First-principles data

We ran r2SCAN+rVV10 on a free-standing ZrO2 slab (parent phase: monoclinic P21/c, orientation: (-111), cation layers: 6) (bare, doped with 1 La for Zr and 1 F for O per 44 Å² cell, dopants in the outermost cation layer) (remark: not checked against measurements) and found that its mean CN_eff(La) is 5.9, its average La–ligand distance in the first coordination shell is 2.395 Å, its average net Bader charge per La atom is 2.17 e, its average number of cations coordinated to F is 2, its average F–ligand distance in the first coordination shell is 2.190 Å and its average net Bader charge per F atom is -0.79 e.